We ran hybrid DFT (HSE06) on a neutral Na vacancy in NaBe₄As₃ (R3̄m) (32 atoms per supercell) and found that its computed E_LUMO − E_HOMO is 0.000 eV.
When Ag₂Cu₅(101̄1) (R3̄m) (slab thickness = 11.5 Å) is calculated with EAM (force field), the surface energy σ is 1.2 J m⁻².
When an atomically thin sheet of PtTeCl₂ (P1̄) (4 monolayers) is calculated with hybrid DFT (HSE06), the conduction band minimum below the vacuum level is 5.5 eV.
We ran DFT (PBEsol) on Ir₂Pd₃(101̄1) (R3̄m) (slab thickness = 7.1 Å) and found that its density of states within about 0.2 eV of the Fermi energy is 1.390 states/eV per atom.